Calculated properties

N12-SX run on Al2Se5 in C2/m, sheet, 2-layer slab finished: ionization potential = 5.80 eV
DFT-r2SCAN run on AsBaCu(100) slab in I4_1md, 4.4 Å thick finished: ionization potential = 1.59 eV
r²SCAN+D3(BJ) run on Ag2SnS2Se in Cmc21, (100) surface, 12.2 Å film finished: ionization potential = 5.60 eV
r²SCAN+rVV10 run on Ca3N2(100) slab in C2/m, 19.4 Å thick finished: ionization potential = 2.68 eV
DFT (LDA) run on Pt2Se3Te in C2/m, sheet, 2 layers finished: ionization potential = 4.92 eV
DFT-HSE06 run on ZnMoO4 in C2/c, sheet, 1 layer finished: ionization potential = 8.79 eV
r²SCAN+rVV10 run on AlBN2 in Pc, (010) surface, 5.6 Å film finished: ionization potential = 5.25 eV
DFT-r2SCAN run on AlLuMgO4(11-20) slab in R3m, 8.4 Å thick finished: ionization potential = 5.54 eV
DFT-HSE06 run on BeCdSe2(100) slab in Pmn2_1, 5.8 Å thick finished: ionization potential = 6.47 eV
r²SCAN+D3(BJ) run on LaN2OTa(110) slab in Pmc2_1, 9.9 Å thick finished: ionization potential = 5.67 eV
DFT-HSE06 run on BaBi2CaZn(100) slab in Cmc2_1, 9.5 Å thick finished: ionization potential = 3.74 eV
DFT-r2SCAN run on CaClCs2I3(010) slab in Immm, 6.0 Å thick finished: ionization potential = 6.03 eV